Formula & Space group & System & Theory & Remark & Substitutional energy [eV] \\
\hline
CaScAu$_4$ intermetallic & P4/mmm & Pt dopant on an Au site (Pt$_{Au}$) (next to 5 Au, 4 Ca and 1 Sc), 1-in-16 replacement & HSE & - & -0.08 \\
L12 TaRh$_3$ & Pm$\bar{3}$m & Cr dopant on a Rh site (Cr$_{Rh}$), 1-in-24 replacement & GGA-PBEsol & - & 1.18 \\
gallium aluminum nitride Ga$_3$AlN$_4$ & Fmm2 & Sn dopant on an Al site (Sn$_{Al}$), 1-in-4 replacement & PET-MAD-S 1.6 (machine-learned potential) & - & 3.55 \\
Ti8Co2PdSb4 & C2 & Ta substituting for Ti, 1 in 16 & r2SCAN+SOC & doubtful: it includes the strain energy of another functional's geometry & 0.66 \\
yttrium nickel zinc germanide Y$_2$Ni$_4$ZnGe$_3$ & C222 & Al dopant on a Ni site (Al$_{Ni}$) (site 2 of 3), 1-in-12 replacement & HSE & - & -0.10 \\
rutile SnO2 & P42/mnm & Te substituting for Sn, 1 in 8 & LDA & - & 2.83 \\
CaAl$_2$O$_4$ (calcium monoaluminate) & P2$_1$/m & Ti dopant on an Al site (Ti$_{Al}$) (site 2 of 2), 1-in-16 replacement & MACE-MPA-0 (machine-learned potential) & - & 0.58 \\
CoNi intermetallic & I4$_1$/amd & Pt dopant on a Co site (Pt$_{Co}$), 1-in-16 replacement & r2SCAN+rVV10 & - & -0.15 \\
Sr$_2$CaAu intermetallic & Cmcm & Y dopant on a Ca site (Y$_{Ca}$), 1-in-6 replacement & WC & doubtful: it includes the strain energy of another functional's geometry & 0.51 \\
CdHg$_2$SeTe$_2$ & C2 & Al dopant on a Cd site (Al$_{Cd}$), 1-in-4 replacement & OFR2 & doubtful: it includes the strain energy of another functional's geometry & 0.58 \\
scandium aluminum oxide Sc$_6$Al$_2$O & Fm$\bar{3}$m & C dopant on an O site (C$_{O}$), 1-in-4 replacement & MACE-MPA-0 (machine-learned potential) & - & 4.19 \\
Zr2AuAg & I4/mmm & Cd substituting for Au, 1 in 8 & LDA & doubtful: it includes the strain energy of another functional's geometry & 0.84 \\
TiMoAl$_4$ intermetallic & I$\bar{4}$m2 & vanadium dopant on a Mo site, 1-in-4 replacement & HSE & - & -0.30 \\
barium platinum oxide Ba$_4$PtO$_6$ & R$\bar{3}$c & In dopant on a Pt site (In$_{Pt}$), 1-in-4 replacement & PET-OMat-S (machine-learned potential) & - & -1.53 \\
zirconium niobium nitride ZrNb$_3$N$_4$ & P$\bar{6}$m2 & F dopant on a N site (F$_{N}$) (next to 6 Nb), 1-in-16 replacement & HSE & - & 2.01 \\
tin silicide Sn$_2$Si$_5$ & P1 & Al dopant on a Si site (Al$_{Si}$) (site 10 of 10), 1-in-20 replacement & LDA & - & 0.34 \\
Sr$_2$PdZn$_3$Ga$_4$ intermetallic & C222 & Sn dopant on a Zn site (Sn$_{Zn}$) (5-fold site), 1-in-9 replacement & AM05 & doubtful: it includes the strain energy of another functional's geometry & -0.08 \\
MoPt2-type WPt$_2$ & - & Cd dopant on a W site (Cd$_{W}$), 1-in-9 replacement & HSE & - & 1.04 \\
hexagonal zinc telluride & P6$_3$mc & Fe dopant on a Zn site (Fe$_{Zn}$), 1-in-18 replacement & r²SCAN & doubtful: the run may have ended in a false, metastable or unconverged electronic or spin state & 1.48 \\
Ti$_2$STe$_3$ & Pm & Sb dopant on a Te site (Sb$_{Te}$) (site 2 of 3), 1-in-12 replacement & PET-OMat-S (machine-learned potential) & doubtful: it includes the strain energy of another functional's geometry & 1.14 \\
Pb3O4 & Pbam & Ge substituting for Pb (site 2 of 2), 1 in 12 & LDA & - & 0.06 \\
SrCaLa2In4 & R-3m & Ag substituting for In (14-fold site), 1 in 16 & GGA-PBEsol & - & 0.46 \\
NbS (niobium(II) sulfide) & P$\bar{3}$m1 & I dopant on a S site (I$_{S}$), 1-in-18 replacement & rev-vdW-DF2 & doubtful: it includes the strain energy of another functional's geometry & 3.79 \\
calcium aluminum silicide CaAl$_2$Si$_2$ & P6$_3$/mmc & As dopant on a Si site (As$_{Si}$), 1-in-12 replacement & HSE & - & -1.03 \\
L12 CrPt$_3$ & - & Li dopant on a Cr site (Li$_{Cr}$), 1-in-8 replacement & PET-OMat-S (machine-learned potential) & - & -0.70 \\
4Hb-tantalum disulphide & - & Pd dopant on a Ta site (Pd$_{Ta}$) (site 1 of 2), 1-in-12 replacement & HSE06+D3(BJ) & - & 3.31 \\
cubic double perovskite strontium aluminum niobate & - & Rh dopant on an Al site (Rh$_{Al}$), 1-in-4 replacement & r2SCAN+rVV10 & - & 6.31 \\
AgIn3Sn2S8 & R3m & Te substituting for S (next to 1 Ag, 2 In and 1 Sn), 1 in 16 & LDA & doubtful: it includes the strain energy of another functional's geometry & 0.82 \\
NbSn4S6Se4 & P3m1 & Te substituting for Se (site 3 of 4), 1 in 12 & rVV10 & - & 0.67 \\
hafnium ruthenium germanide Hf$_3$Ru$_4$Ge & Pmmm & As dopant on a Ge site (As$_{Ge}$), 1-in-4 replacement & GGA-PBEsol & - & 0.69 \\
Ga8P5As3 & P3m1 & Zn substituting for Ga (site 2 of 8), 1 in 24 & OFR2 & doubtful: it includes the strain energy of another functional's geometry & 0.79 \\
LaCuO3 & R-3c & Bi substituting for Cu, 1 in 8 & r²SCAN & doubtful & -0.05 \\